Simulation summary

TiGeSe (space group P4/nmm) / r2SCAN+rVV10 / average volume per atom: 17 Å³/atom
CuCo₇As₁₆O₄₈ (space group C2/m) / r2SCAN+U / average volume per atom: 10 Å³/atom
CrCo₃ (space group P6₃/mmc) / OFR2 / average volume per atom: 10 Å³/atom
Sm₅NiBi₂ (space group Pbam) / r²SCAN / average volume per atom: 29 Å³/atom
HfBe₂ (space group P6/mmm) / r2SCAN+rVV10 / average volume per atom: 13 Å³/atom
K18Ni10Sn11O40 (space group P1) / r2SCAN+U / average volume per atom: 13 Å³/atom
ErZn₂ (space group Imma) / r²SCAN / average volume per atom: 19 Å³/atom
TbY₃Al₈ (space group R3m) / r²SCAN / average volume per atom: 20 Å³/atom
CrTa2Re2O15 (space group P-1) / r2SCAN+rVV10 / average volume per atom: 13 Å³/atom
Fe₂Sb (space group R-3m) / r²SCAN / average volume per atom: 16 Å³/atom
Y₂Zn₂S₅ (space group C2/c) / r²SCAN / average volume per atom: 23 Å³/atom
Rb2Sc6S9 (space group P-31m) / r²SCAN / average volume per atom: 23 Å³/atom
Ag2Cd2InV3O12 (space group C2), no spin / r²SCAN / average volume per atom: 14 Å³/atom
Ba₄Zn₅As₄O₃ (space group I-4m2) / r2SCAN+rVV10 / average volume per atom: 21 Å³/atom
Ge₅₃Te (space group F-43m) / r2SCANh / average volume per atom: 23 Å³/atom
Ta₄Sb₇Se₁₇ (space group P3) / r2SCAN+D4 / average volume per atom: 26 Å³/atom